(10-10) intermetallic Nb4V2Mo3 surface [No. 164], 11.6 Å thick by HSE06 -> workfunction 3.85 eV
(001) λ-manganese dioxide surface, 8.0 Å thick by PBEsol (remark: not the ground state) -> workfunction 5.75 eV [experiment: MnO2 (β, P42/mnm): work function 5.38 eV (pyrolytic, high vacuum after heat treatment)]
intermetallic CrIr [No. 187], Pd_Ir center, 1-in-18 replacement by HSEsol -> density of states within about 0.4 eV of the Fermi energy 0.669 states/eV per atom
(110) intermetallic ScNbRuRh surface [No. 216], 11.2 Å thick by PBEsol -> density of states within about 0.2 eV of the Fermi energy 0.733 states/eV per atom
(100) Fe2La3B2N3 surface [No. 139], 7.3 Å thick by r2SCAN -> γ_surf 1.48 J m-2
(100) intermetallic Pd3Ni surface [No. 139], 5.7 Å thick by PET-OMat-S (machine-learned potential) -> γ_surf 1.62 J m-2
TiTaSn, (001) film, about 7 Å thick, with Sb for the outermost Sn by HISS -> workfunction 3.57 eV
cadmium cyanamide [No. 166] by CAM-B3LYP -> calculated max. energy gap near EF 6.525 eV, calculated occupied-unoccupied gap 6.525 eV